At the PET-MAD-S 1.6 (machine-learned potential) level, TaNbCN (space group P3) (2 + 2 superlattice) shows an E_f of -0.82 eV/atom.

At the GGA-PBE level, cubic lanthanum titanium trioxide shows a N(E) within ~0.4 eV of EF of 0.395 states/eV per atom.